DFT results

DFT-PBE run on CoPtNi6Si4 (cobalt platinum nickel silicide) in #6, +1.6% [010] uniaxial strain, lateral dimensions fixed finished: avg. NN distance rNN = 2.337 Å, distance from cobalt to the closest atom in its first coordination shell = 2.323 Å, longest Co bond length in the first coordination shell = 2.851 Å
DFT-PBEsol run on BaTiGa4 intermetallic in #191 (remark: doubtful) finished: avg. NN distance rNN = 2.724 Å, lattice constant a = 4.313 Å, unit-cell parameter c = 7.853 Å
r²SCAN+rVV10 run on Ge2InSbTe5 in #156, +1.6% [1-100] uniaxial strain, lateral dimensions fixed finished: avg. NN distance rNN = 2.903 Å, distance from indium to the closest atom in its first coordination shell = 2.897 Å, longest In bond length in the first coordination shell = 3.158 Å
DFT-PBEsol run on zinc arsenide in #137, cell parameters taken from Zn3P2 finished: avg. NN distance rNN = 2.383 Å, As-site bond distance averaged over the first neighbor shell = 2.432 Å
DFT-PBEsol run on Rb2Mg5Sn3 intermetallic in #139, cell parameters taken from K2Mg5Sn3 finished: avg. NN distance rNN = 3.075 Å, average distance from the Rb site to its 9 nearest neighbors = 3.754 Å
DFT-PBE run on InAl2BN4 in #6, cell parameters taken from GaAl2BN4 finished: avg. NN distance rNN = 1.718 Å, average distance from the In site to its 4 nearest neighbors = 2.030 Å
DFT-PBE run on gallium antimonide in #216, cell parameters taken from InSb finished: avg. NN distance rNN = 2.873 Å, average distance from the Ga site to its 4 nearest neighbors = 2.873 Å
DFT-PBE run on ordered Sc0.8In0.2N in #12, (001) in-plane biaxial strain of +1.6%, no out-of-plane cell relaxation finished: avg. NN distance rNN = 2.248 Å, distance from nitrogen to the closest atom in its first coordination shell = 2.220 Å, longest N bond length in the first coordination shell = 2.374 Å
DFT-PBEsol run on ordered In0.5Al0.5P0.5As0.5 in #25, under +3% shear between [100] and [001] finished: avg. NN distance rNN = 2.445 Å, distance from arsenic to the closest atom in its first coordination shell = 2.460 Å, longest As bond length in the first coordination shell = 2.614 Å
DFT-PBE run on Zr3S5Te, sheet finished: avg. NN distance rNN = 2.589 Å, thickness d from the bottommost to the topmost atom = 3.405 Å, lattice constant a = 3.720 Å, b = 19.36 Å, Zr-site bond distance averaged over the first neighbor shell = 2.567 Å
DFT-PBEsol run on Fe2CoNi intermetallic in #25, under +2.4% shear between [001] and [010] finished: avg. NN distance rNN = 2.455 Å, distance from nickel to the closest atom in its first coordination shell = 2.457 Å, longest Ni bond length in the first coordination shell = 2.503 Å
DFT (LDA) run on C49 TiSi2 in Cmcm, +3% shear strain between [100] and [010] finished: avg. NN distance rNN = 2.468 Å, distance from silicon to the closest atom in its first coordination shell = 2.379 Å, longest Si bond length in the first coordination shell = 3.107 Å
DFT-PBEsol run on Pt2MnGa intermetallic in #225, cell parameters taken from Ni2MnGa finished: avg. NN distance rNN = 2.480 Å, average distance from the Pt site to its 8 nearest neighbors = 2.480 Å
DFT-PBEsol run on Mo2Ni3Ag3 intermetallic in #6, under +1.5% shear between [010] and [100] finished: avg. NN distance rNN = 2.525 Å, distance from silver to the closest atom in its first coordination shell = 2.599 Å, longest Ag bond length in the first coordination shell = 2.930 Å
DFT-r2SCAN run on η-Hf3N2, (0001) in-plane biaxial strain of +2%, no out-of-plane cell relaxation finished: avg. NN distance rNN = 2.295 Å, distance from nitrogen to the closest atom in its first coordination shell = 2.275 Å, longest N bond length in the first coordination shell = 2.324 Å
DFT-PBEsol run on GaAs in R-3m, on the lattice of GaP finished: avg. NN distance rNN = 2.353 Å, average distance from the As site to its 4 nearest neighbors = 2.361 Å